First-principles data

[r²SCAN] InGaMoO6 (space group P321, #150): mean atomic volume = 11 Å³ per atom
[PBEsol] Pd2Ag11Zn7 (space group P4/mmm, #123): bulk elastic modulus = 123 GPa
[r²SCAN] SrFe2O4 (space group Pnma, #62): calculated bandgap energy = 1.1 eV
[HSE06] Zn2GaO2N (space group P3m1, #156): calculated bandgap energy = 2.3 eV
[r²SCAN] ScNi2B2C (space group Cmcm): bulk elastic modulus = 191 GPa
[r²SCAN] cubic YOF (space group F-43m, #216): rigidity modulus = 74 GPa, E = 192 GPa
[r2SCAN+U] Cu2O (space group Cmce, #64): theoretical density = 6.27 g/cm^3, ΔE vs. competing phases = 54 meV per atom [experiment: Cu2O (Pn-3m): density 6 g/cm³ (293 to 298 K)]
[PBEsol] La3Bi2Te3 (space group P4/nmm, #129): mean atomic volume = 32 Å³ per atom
[HSE06] Zn4In3AlP4Te4 (space group R3m, #160), carriers: both: HSE06 electron effective mass along the lightest direction = 0.12 m₀, me* (HSE06, heaviest direction) = 0.16 m₀, HSE06 electron DOS mass = 0.12 m₀, assured conduction-band density of states effective mass at the HSE06 level = 0.12 m₀, electron complexity factor (HSE06) = 0.9, assured HSE06 conduction-band complexity factor = 0.9
[HSE06] Sr2AuBi (space group Fm-3m, #225): calculated lowest direct bandgap = 0.67 eV
[Meep, on r2SCAN+rVV10 with the gap of HSE06] SbSiSe3 (space group R-3, #148), gap: HSE06, wavelength: 365, period: 100, width: 30, height: 150: polarization extinction ratio (PER) of the wire grid at 365 nm = 53.2 dB, TM transmittance of the wire-grid polarizer at 365 nm = 58 %
[r2SCAN+U] Cm7Mo7O30 (space group R-3, #148): ΔHf = -2.7 eV per atom
[Boltzmann equation in r2SCAN] Sc4Ti3O12 (space group P-1, #2): off-diagonal fraction κOD/κL at 300 K (BTE, r2SCAN) = 36.63 %, ratio of largest to smallest principal lattice thermal conductivity at 300 K from the phonon Boltzmann equation at the r²SCAN level = 1.35, minimum over directions of the r2SCAN lattice thermal conductivity (LTC) at 300 K = 2.80 W/m·K, mean relative phonon linewidth at 300 K (BTE, r2SCAN) = 3.81 %, κl,avg (300 K, phonon BTE, r2SCAN) = 3.26 W/m·K
[r2SCAN+rVV10] Ca4SbBr5 (space group I41/amd, #141): εs = 9
[r2SCAN+rVV10] Ac2O2Te (space group I4/mmm, #139): mean atomic volume = 24 Å³ per atom
[r²SCAN] ZnSb2(210) surface (space group P21/c, #14): surface energy per unit area = 0.4 J/m^2
[r²SCAN] Cs3Sc(BO3)2 (space group P21, #4): theoretical density = 3.86 g/cm^3, ΔE vs. competing phases = -14 meV per atom, cohesive energy per atom = 5.59 eV per atom
[TASK] ZrSnO4 (space group Cmmm, #65): calculated energy difference ΔEg between the smallest direct and fundamental band gaps in TASK = 0.00 eV
[r2SCAN+rVV10] Er3AsSeS (space group Imm2, #44): polarization contrast in reflectance at 633 nm = 4 points, color coordinate difference a* − b* = 44
[an independent-particle absorption spectrum (r2SCAN+rVV10, shifted to HSE06's gap)] Na2S3 (space group C2/c, #15), gap: HSE06, wavelength: 589, thickness: 500: calculated absorption onset relative to the band gap = 0.79 eV, 589 nm refractive index = 2.19, birefringence (λ = 589 nm) = 0.680
[r2SCAN+rVV10] Ni2SbAs(11-22) surface (space group P-6m2, #187), spin-paired calculation: electron work function = 4.7 eV
[r2SCAN+rVV10] Ag2HgGeSe3S(110) surface (space group Cm, #8): surface energy per unit area = 0.4 J/m^2
[r²SCAN] Ti3AgN (space group Pm-3m, #221): maximum local magnetic moment = 0.22 Bohr magnetons, μ_0M_s = 0.00 T, absolute value of the spin polarization at EF = 0.00 %, energy by which FM order is favored over the best competing order = -4 meV per magnetic atom
[r2SCAN+rVV10] Ag3Au3Nb2Te8 (space group R3m, #160), temperature: 300: maximum directional lattice thermal conductivity at 300 K from the Boltzmann transport equation with r2SCAN = 1.99 W/m·K, direction-averaged phonon thermal conductivity of the isotopically pure crystal at 300 K from the Boltzmann transport equation with r2SCAN = 1.97 W/m·K, τ_4ph⁻¹/τ_tot⁻¹ for heat-carrying modes (r2SCAN-BTE, T = 300 K) = 23.6 %, κ-weighted median phonon MFP (r2SCAN, BTE, 300 K) = 92.4 nm, κph,a (300 K, r2SCAN BTE) = 1.95 W/m·K, lattice thermal conductivity along the b axis at 300 K (BTE, r2SCAN) = 1.95 W/m·K